{"compound": "Ti3GeO8", "space_group": "P2/m", "method": "r2SCAN meta-GGA", "heat of formation [eV atom⁻¹]": -2.9}
{"compound": "CuInAl4S8", "space_group": "F-43m", "method": "r2SCAN meta-GGA", "optical dielectric constant calculated with r2SCAN": 6.35}
{"compound": "trigonal Bi2BaO6", "space_group": "P-31m", "method": "r2SCAN meta-GGA", "ρ [g/cm3]": 6.87, "formation energy with respect to competing phases [meV/atom]": -10, "atomisation energy per atom [eV atom⁻¹]": 4.12}
{"compound": "rhombohedral Sc4Ba3O9", "space_group": "R-3m", "method": "r²SCAN0, of the electrons alone, at long wavelengths", "birefringence δ": 0.043, "refraction index": 1.966}
{"compound": "chalcopyrite BeGeAs2", "method": "Boltzmann equation in r²SCAN", "relative coherence contribution to the lattice thermal conductivity at 300 K (BTE, r2SCAN) [%]": 0.30, "lattice thermal conductivity anisotropy ratio κ_max/κ_min at 300 K (BTE, r2SCAN)": 1.02, "lattice contribution to the thermal conductivity along the least conducting axis at 300 K, calculated by solving the BTE with the r²SCAN functional [W/m-K]": 45.25, "⟨Γ/ω⟩ (phonon BTE, r2SCAN, 300 K) [%]": 0.24, "average κL (r2SCAN, 300 K) [W/m-K]": 46.0}
{"compound": "orthorhombic AlZnAsS", "space_group": "Pmn21", "method": "r²SCANh", "static εr": 9}
{"compound": "GdCo3B2", "space_group": "P6/mmm", "method": "r2SCAN meta-GGA", "inverse absorption coefficient α⁻¹ at 30.4 nm from time-dependent density functional theory [nm]": 16.1, "inverse absorption coefficient α⁻¹ at 58.4 nm from time-dependent density functional theory [nm]": 7.9, "TD-DFT reflectivity R at λ = 30.4 nm [%]": 1.98, "TD-DFT reflectivity R at λ = 58.4 nm [%]": 11.1}
{"compound": "omega-Al7Cu2Rh", "method": "r2SCAN meta-GGA", "atomic volume [A^3/atom]": 15}
{"compound": "LaCr3(BO3)4", "space_group": "R32", "method": "r²SCAN+U", "minimum optical phonon frequency at q = 0 [cm-1]": 41}
{"compound": "cubic bismuth ruthenium oxide (Bi2Ru2O7)", "space_group": "Fd-3m", "method": "r²SCAN, from the optical spectrum", "conduction-electron plasma energy [eV]": 1.69}
{"compound": "orthorhombic PtTi2N", "space_group": "Cmcm", "method": "r2SCAN meta-GGA", "current spin polarization (I_maj − I_min)/(I_maj + I_min) [%]": 0.00, "minimum directional plasma frequency [eV]": 2.50, "largest plasma energy ħω_p along any direction [eV]": 4.17, "ρλ product [10⁻¹⁶ Ω m²]": 14.9, "resistivity times electron mean free path along the axis where the product is smallest [10⁻¹⁶ Ω m²]": 12.0, "(ρλ)_max (worst axis) [10⁻¹⁶ Ω m²]": 27.7}
{"compound": "cubic PdMgF6", "space_group": "Fm-3m", "method": "r2SCAN meta-GGA", "ρ [g/cm3]": 3.49, "formation energy with respect to competing phases [meV/atom]": 52, "atomisation energy per atom [eV atom⁻¹]": 3.69, "lab value": "PdMgF6 (LiSbF6 type, R-3): density 4.21 g/cm³ (X-ray)"}